DFT results

SrPbNb<sub>2</sub>O<sub>6</sub> [Fm-3m] was studied in LDA (remark: doubtful: it includes the strain energy of another functional's geometry), where its formation energy equals -2.77 eV per atom. NiCu [C2/m] was studied in PBEsol, where its formation energy equals 0.03 eV per atom. CoNiGeSi [P2<sub>1</sub>/m] was studied in PET-OMat-S (machine-learned potential), where its formation energy equals -0.37 eV per atom. Within PBEsol, AgBiSCl2 [Cmcm] is found to have a formation energy of -0.65 eV per atom. Within PBE, Fe<sub>7</sub>Co<sub>5</sub>Pt<sub>2</sub> [Cmmm] is found to have a formation energy of -0.04 eV per atom. Within PET-OMat-S (machine-learned potential), ScCoTe [F-43m] is found to have a formation energy of -0.79 eV per atom. Within PET-OMat-S (machine-learned potential), RuIrCo<sub>3</sub> [Cm] is found to have a formation energy of 0.09 eV per atom. A sheet of In3GaTeSe3 [Cm] (1 layer) was studied in PBE+D3(BJ), where its formation energy equals -0.36 eV per atom. Ga<sub>5</sub>AlP<sub>6</sub> [Cm] was studied in PBE, where its formation energy equals -0.49 eV per atom. Within PBE, PdNiSi<sub>2</sub> [P2<sub>1</sub>/m] is found to have a formation energy of -0.50 eV per atom. Within rSCAN, CoSnO<sub>3</sub> [R32] (remark: doubtful: it includes the strain energy of another functional's geometry) is found to have a formation energy of -1.58 eV per atom. NaLiTaNbO<sub>6</sub> [R3] was studied in PBEsol, where its formation energy equals -2.75 eV per atom. Fe<sub>2</sub>TaVO<sub>8</sub> [Amm2] was studied in PBE, where its formation energy equals -1.92 eV per atom. Within rev-vdW-DF2, Bi2SbGaTe6 [Cm] is found to have a formation energy of -0.17 eV per atom. Within MACE-MPA-0 (machine-learned potential), Ga<sub>4</sub>PSb<sub>3</sub> [Amm2] is found to have a formation energy of -0.18 eV per atom. Within MACE-MPA-0 (machine-learned potential), Rb<sub>2</sub>Se<sub>3</sub> [Cmc2<sub>1</sub>] (remark: doubtful: it relaxed to a cell whose proportions differ from the given one's by over 8%) is found to have a formation energy of -0.82 eV per atom. LuTaO<sub>4</sub> [P2/c] was studied in r2SCAN (remark: doubtful: it includes the strain energy of another functional's geometry), where its formation energy equals -3.62 eV per atom. A sheet of WSeS [C2/m] (1 layer) was studied in PBE+D3(BJ), where its formation energy equals -0.66 eV per atom. CoNiB2 [Amm2] was studied in SevenNet-l3i5 (machine-learned potential), where its formation energy equals -0.31 eV per atom. Within LDA, GaNO4 [I-4] (remark: doubtful: it includes the strain energy of another functional's geometry) is found to have a formation energy of -0.92 eV per atom. Within PBEsol, Li<sub>2</sub>AlBS<sub>4</sub> [I-4] is found to have a formation energy of -1.04 eV per atom. Within PBE, Hf2SrBaO6 [Cmcm, No. 63] is found to have a formation energy of -3.40 eV per atom. Cs<sub>2</sub>Tl<sub>2</sub>BrCl<sub>5</sub> [I4mm] was studied in PBEsol+D3(BJ), where its formation energy equals -1.58 eV per atom. Within PBEsol, 2H-ZnS is found to have a formation energy of -0.81 eV per atom. In experiments on ZnS (phase not stated), the formation enthalpy is -206 kJ/mol (298 K).